First-principles data

## SrSb2HfO6 [R3]
HSE06 results
remark: without LO-TO splitting
highest zone-center phonon: 736 cm-1

## TiZrBa<sub>2</sub>N<sub>4</sub> [P4mm], -1.2% biaxial strain parallel to (001)
LDA results
lowest optical phonon at the zone centre (negative if imaginary): 78.86 cm⁻¹

## As2SSb2SeTe4 [P2/m, monoclinic]
rVV10 results
lowest optical phonon at the zone centre (negative if imaginary): 41.47 cm⁻¹

## Bi<sub>6</sub>Cd<sub>4</sub>O<sub>13</sub> [Amm2]
PBEsol results
electron effective mass: 0.33 m_e